formula  space group  method  computed band gap [eV]
cubic Ta3AlC  Pm-3m  r2SCAN meta-GGA  0.00
Al2SiSe  I-42d  HSE06 hybrid DFT  1.78